crystal	space group	case	method	remark	result
single Cd atom on freestanding 1H-WS2 monolayer with two adjacent S column vacancies (four S atoms missing)	-	-	RPBE on r²SCAN+rVV10 geometries	the same calculation in r2SCAN+rVV10 missed its lab check	E_bind at the most favourable binding site, free-atom reference, positive when bound -0.51 eV; E_TS − E_free atom for penetration through the sheet 3.99 eV; lowest-energy-site energy with respect to an adatom on the pristine monolayer 0.36 eV; saddle-point energy for permeation through the sheet, relative to an adatom on the pristine sheet 3.84 eV
glassy phosphosilicate network of composition Si32P4O74 with 0.125 P atoms per Si	-	reaction P=O + HCl → P(Cl)-OH of one molecule with one P=O bond, at one 1.45 Å bond picked for a low transition state, with the attacked P bonded to 4 O, and the double bond's O to 1 P, with the molecule beside it, before it reacts	r²SCAN+rVV10	the glass is a bond-switching model	attacked-P to double-bond-O distance 1.46 Å; distance of the molecule's chlorine atom from the attacked phosphorus atom 3.62 Å; r(Cl_mol···H_transferred) 1.32 Å; interatomic distance of the transferred H from the double-bond O 1.76 Å
HfZrO4	Pc	Sr on Hf's site next to a vacancy of O, polar orthorhombic phase, Hf and Zr in alternate (001) planes, charge -1, spin 1/2, on the O site with 2 Hf and 1 Zr at a mean 2.11 Å, about C1 symmetry, nucleus: Hf with 6 O at 2.03 to 2.22 Å, 3.59 Å from the atom with the most spin	PBEsol on HSE06 geometries	-	N↑ − N↓ in the atom's Voronoi cell 0.156 electrons
anatase TiO2 (101) (bulk I41/amd, free-standing slab, 6 cation layers)	-	1 Si (on Ti) per 39 Å² 2×1 cell, clean faces, dopants at the film centre	r²SCAN+rVV10	not checked against measurements	mean effective coordination number (ECoN) of Si 5.9; mean distance from Si to its bonded neighbours 1.802 Å; average q_Bader(Si) 3.25 e; average change in bond vectors far from the dopants 0.02 Å